crystal & case & theory & remark & quadrupole coupling eQVzz/h of ¹¹⁵In [MHz] & net spin on the atom (in its Voronoi cell) [electrons] \\
\hline
bixbyite In$_{2}$O$_{3}$ & interstitial hydrogen complexed with interstitial fluorine, charge +1, spin 1/2, about C1 symmetry, nucleus: In with 6 O at 2.10 to 2.22 Å, 2.22 Å from the atom with the most spin & r2SCAN on HSE06 geometries & the defect's images may have set the spin's place & -120 & -0.001 \\